[GGA-PBEsol] Ti5S8 (#12), N substitutional on S (NS) (site 2 of 3), 1 in every 16 substituted: lattice constant a = 11.29 Å, cell length b = 6.672 Å, c-axis lattice parameter = 8.121 Å, average distance from the dopant site to its 4 nearest neighbors = 2.038 Å, relative change in mean atomic volume = -2.622 %
[GGA-PBEsol] Pt5AgCu3Al3 (#10): lattice constant a = 5.573 Å, cell length b = 3.563 Å, c-axis lattice parameter = 8.745 Å